Computed values

formula; symmetry; system; functional; remark; ΔE_sub [eV]
NbC; I4/mmm; N substituting for C, under +1.6% of biaxial strain in the (001) plane, 1 in 16; DFT-PBE; -; -1.0
Li2Mn3NbO8; C2/m; Mg substituting for Mn (site 2 of 2), 1 in 6; DFT-PBE; -; -2.3
Mg₂BeZn₂S₅; No. 160; Cl_{S} (next to 1 Be and 3 Zn), substitution level 1/20; DFT (LDA); doubtful: it includes the strain energy of another functional's geometry; 2.0
ordered Cd₀.₅Hg₀.₅Te; No. 160; Al_{Hg}, substitution level 1/7; PBE+D3; doubtful; -0.4
ordered Cd₀.₂₅Hg₀.₅Zn₀.₂₅Te; No. 82; Bi_{Cd}, substitution level 1/4; PET-OMAD-S (machine-learned potential); -; 1.2
alpha-ThSi2-type LaSi₂; -; Hf_{La}, substitution level 1/10; PET-OMat-S (machine-learned potential); -; 2.0
ordered In₀.₅Al₀.₅N; No. 160; Sn_{In}, substitution level 1/7; revTPSS; doubtful: it includes the strain energy of another functional's geometry; 0.5
antiperovskite Na₃OCl; -; Li_{Na}, substitution level 1/24; DFT-PBEsol; -; -0.5
ordered Ge₀.₂₅Si₀.₇₅; No. 187; P_{Si} (site 1 of 3), substitution level 1/24; DFT-PBEsol; -; 0.1
ordered Sn₀.₂₅Si₀.₂₅Ge₀.₅; No. 156; Ga_{Sn}, substitution level 1/9; PET-OMAD-S (machine-learned potential); -; -0.1
ordered Sn₀.₂₅Si₀.₇₅O₂; No. 47; Ag_{Si} (site 1 of 3), substitution level 1/9; DFT (LDA); doubtful: it includes the strain energy of another functional's geometry; 10.7
ZrSSe; No. 1; Ga_{Zr} (next to 3 S and 3 Se), substitution level 1/12; r2SCAN+rVV10; doubtful: it includes the strain energy of another functional's geometry; 4.7
Cs₂PtH₆; No. 225; Sb_{Pt}, substitution level 1/4; PET-OMat-S (machine-learned potential); -; 4.6
HfTi3Si4; Pm; Ta substituting for Hf, 1 in 4; DFT-PBEsol; -; 0.6
BiRuO₃; No. 161; Hf_{Bi}, substitution level 1/6; MACE-MPA-0 (machine-learned potential); doubtful: it relaxed to a cell whose proportions differ from the given one's by over 8%; -5.2
InAlAsSb; R3m; Ga substituting for In, 1 in 7; PET-OMat-S (machine-learned potential); -; 0.0